Crystal & System & Method & Remark & Contrib. of named motion to band [%] \\
\hline
α-cristobalite SiO$_{2}$(101) with a single-silanol density of 4.9 nm⁻² & band of the rock of CH3 bonded to Si (the higher in wavenumber of 2 such; 2 modes per cell) at the reacting site after the step O-H* + SiMe3(NEt2) → O-SiMe2(NEt2)* + CH4, 1.6 nm² surface cell & r2SCAN+rVV10 & the product may have lower forms & 71 \\